Q: What does r²SCAN give for ordered Ga0.5Al0.5As in #11?
A: The crystallographic density Dx is 4.380 g cm⁻³, the mean nearest-neighbour (NN) spacing is 2.464 Å, the a is 6.952 Å, the cell length b is 4.020 Å, the unit cell dimension c is 7.077 Å and the β (conventional cell) is 109.1 deg.

Q: What does LDA give for SrHgSi in P63/mmc (+2.4% uniaxial strain along [0001], other dimensions held)?
A: The lowest Γ-point phonon frequency excluding acoustic modes (imaginary reported as negative) is 42.65 cm-1.

Task: estimate the HSE06 result for ordered In0.25Ga0.75As in #38.
Answer: mean atomic volume 24.3 Å³ per atom

Q: What does PBEsol give for Rh2PdSn in I4/mmm?
A: The elastic Debye temperature θD is 332.7 K.

Q: What does r²SCAN give for La3As2Te in #71?
A: The crystallographic density Dx is 6.158 g cm⁻³, the mean nearest-neighbour (NN) spacing is 3.073 Å, the a is 4.423 Å, the cell length b is 6.314 Å, the unit cell dimension c is 13.40 Å and the mean distance d_avg of the 6 nearest atoms from the Te site is 3.238 Å.

Task: estimate the r²SCAN+D3(BJ) result for W2O3 in P63/mmc.
Answer: mean atomic volume 11.3 Å³ per atom

Q: What does MACE-MPA-0 (machine-learned potential) give for MgPdAgIn in #216?
A: The formation energy from the elements is -0.42 eV atom⁻¹.

Task: estimate the r²SCAN result for D022 VNi3 (+1.6% uniaxial strain along [001]) (remark: without LO-TO splitting).
Answer: top zone-centre optical mode 282 cm-1